Calculated properties

The reaction Se-Se + H2O → Se-OH + H-Se of one molecule with one Se-Se bond in As$_{2}$Se$_{3}$ glass (at one 2.36 Å bond picked as typical, with the attacked Se bonded to 1 Se and 1 As, and the leaving Se to 1 Se and 1 As at an angle of 108° to the bond, in the product) was studied in r2SCAN+rVV10 (remark: a learned potential made the glass), where its distance between the attacked and leaving Se atoms equals 3.60 Å, its d(Se–O) between the attacked atom and the O from the molecule equals 1.84 Å, its d(O_molecule–H_transferred) equals 2.52 Å and its separation between the departing selenium and the hydrogen being transferred equals 1.48 Å.